DFT results

zinc-blende BP (space group F-43m), In on B's site, neutral
functional: DFT-PBEsol
remark: from a small supercell, whose images affect the defect strongly
distance from In to P (the 4 nearest P): 2.31 Å
stretching force constant between In and P (the 4 nearest P): 14.0 eV/Å²